First-principles data

We ran r2SCAN on MnPd2Sn4 (R-3m) and found that its ρ × λ (worst axis) is 37.0 ×10⁻¹⁶ Ω m². We ran r2SCAN on MgRh3In2 (Cmmm) and found that its ρ × λ (worst axis) is 20.7 ×10⁻¹⁶ Ω m².